First-principles data

| Crystal | Space group | Theory | Enthalpy of formation [eV per atom] | lab value |
|---|---|---|---|---|
| LiVRuSi | P4/nmm, #129 | DFT (r2SCAN) | -0.40 | - |
| CaY2ReIrH12 | R3m, #160 | r²SCANh | -0.63 | - |
| Y3ScO6 | R-3, #148 | hybrid DFT (HSE06) | -3.73 | - |
| LaTe (lanthanum monotelluride) | P63/mmc, #194 | r²SCAN+rVV10 | -1.75 | LaTe (Fm-3m): formation enthalpy = -279.2 kJ/mol (298 K, Knudsen effusion mass spectrometry) |
| Zr7MnCo12ZnInSn6 | Imm2, #44 | DFT (r2SCAN) | -0.32 | - |
| NaLiCu2O4 | P2/m, #10 | r²SCAN+U | -1.18 | - |
| InGa5N6 | Pmc21, #26 | DFT (r2SCAN) | -0.54 | - |
| Ca2Fe6AlTi6TaO24 | R-3, #148 | r²SCAN+U | -2.77 | - |
| ThZrTe6 | Pm, #6 | r²SCAN+D4 | -0.95 | - |
| Zn2AlTaN4 | Pm, #6 | hybrid DFT (HSE06) | -0.67 | - |
| Sc3Pd7Au2 | P4/mmm, #123 | r²SCAN+rVV10 | -0.89 | - |
| Na2BiAsS4 | P1 | r²SCAN+rVV10 | -0.77 | - |
| Ga2Te3 (gallium(III) telluride) | I-42d, #122 | r²SCAN+rVV10 | -0.37 | Ga2Te3 (α, F-43m): formation enthalpy = -239 kJ/mol, or -0.495 eV/atom |
| AgNb3Ru3Te8 | R3, #146 | DFT-PBEsol | -0.25 | - |
| Hf3S4 | Pm-3m, #221 | DFT (r2SCAN) | -1.55 | - |
| Na4B5C5 | Ima2 | DFT (r2SCAN) | -0.10 | - |
| Rb5O | P-6, #174 | optB86b-vdW | -0.56 | - |
| LiNiAsO4 | P4122, #91 | r²SCAN+U | -1.70 | - |
| Ba2CdTe4 | Pc, #7 | r²SCAN+rVV10 | -1.31 | - |
| NaFe4B2N2F10 | P21, #4 | r²SCAN+U | -2.33 | - |
| Al2H3F3 | R32, #155 | DFT (r2SCAN) | -1.93 | - |
| Sc2Ti2MoIn | P4/mmm, #123 | DFT-PBEsol | -0.18 | - |
| BaMgCdAs2 | P4/nmm, #129 | HSE06+D3 | -0.93 | - |
| Cs2NpO4 (cesium neptunate) | I4/mmm, #139 | r²SCAN+U | -2.65 | formation enthalpy = -1788.1 kJ/mol (298.15 K) |